Q: What does r2SCAN+SOC give for Ti_W (site 1 of 3) in TaW₃GeSi₇ (Cm, #8) (x_Ti = 16.7%)?
A: The DOS within ~0.4 eV of EF is 0.224 states/eV per atom.

Q: What does r²SCAN give for Ta2Nb2C3 (R3m)?
A: The DOS within ~0.4 eV of EF is 0.310 states/eV per atom.